Calculated properties

- Ge3O4, thin (010)-oriented layer, ~12 Å thick: optPBE-vdW E_vac − E_VBM 6.10 eV
- Ba2CaAg2S4 (space group C2/m, No. 12), (010) slab, 4.0 Å slab: vdW-DF-C09 E_vac − E_VBM 3.62 eV
- PbZnSeTe, Tl substituting for Pb in a sheet, 1 in 9: HISS (remark: doubtful) E_vac − E_VBM 6.26 eV
- HfSSe (space group P2_1/m, No. 11), two-dimensional crystal, 1L nanosheet: r²SCAN+D3(BJ) E_vac − E_VBM 6.09 eV
- SrMoO4 (space group Cmcm), (100) surface, 3.8 Å film: HSE12 E_vac − E_VBM 8.60 eV
- Sb2SSeTe, two-dimensional crystal: HSEsol E_vac − E_VBM 5.41 eV
- LiAg3Cl4 (space group I-42m, No. 121), (100) slab, 5.8 Å slab: PBEsol E_vac − E_VBM 6.93 eV
- FrNa2Bi, thin (010)-oriented layer, film thickness ~8 Å, plane indexed on the ordered lattice: r2SCAN E_vac − E_VBM 2.73 eV
- Rb2PbO3 (space group Pnma), (110) surface, 7.9 Å film: HSE06 E_vac − E_VBM 5.16 eV
- Mg2HgZn2Se5 (space group R3m), (11-20) surface, 8.3 Å film: r2SCAN E_vac − E_VBM 6.01 eV
- ZrTi3Te8, two-dimensional crystal: HISS E_vac − E_VBM 4.86 eV
- germanium telluride (space group P2_12_12_1, No. 19), two-dimensional crystal, 2-layer: rev-vdW-DF2 E_vac − E_VBM 4.89 eV
- Cd2HgSSe2 (space group P3m1, No. 156), (11-20) slab, 4.3 Å slab: TASK E_vac − E_VBM 5.87 eV
- antimony telluride, two-dimensional crystal: r2SCAN E_vac − E_VBM 5.11 eV
- GaGeSe (space group R-3m, No. 166), two-dimensional crystal, 2-layer: LDA E_vac − E_VBM 5.07 eV
- LiCaCoH6 (space group F-43m), (110) surface, 7.1 Å film: TASK E_vac − E_VBM 4.91 eV
- In3Al2P5 (space group Cm, No. 8), (010) slab, 4.0 Å slab: r2SCAN E_vac − E_VBM 5.89 eV
- Ge3Se4 (space group C2/m), (010) surface, 5.6 Å film: r2SCAN E_vac − E_VBM 4.75 eV
- Pb5SSe2Te2 (space group C2/m, No. 12), (010) slab, 8.8 Å slab: r2SCAN E_vac − E_VBM 4.84 eV
- GaAl4P2As3 (space group I-4m2), (100) surface, 5.9 Å film: HSE06 E_vac − E_VBM 5.87 eV
- Ba2AuCuAs2 (space group P-6m2), (11-20) surface, 8.8 Å film: HSE06 E_vac − E_VBM 3.52 eV
- CaO2 (space group Immm), (001) surface, 9.1 Å film: r2SCAN E_vac − E_VBM 4.12 eV
- GaAlAsSb (space group Pmm2, No. 25), (100) slab, 14.6 Å slab: HSE06 E_vac − E_VBM 5.07 eV
- Cs2PdTeO6 (space group P-3m1, No. 164), (11-20) slab, 12.8 Å slab: r2SCAN E_vac − E_VBM 6.11 eV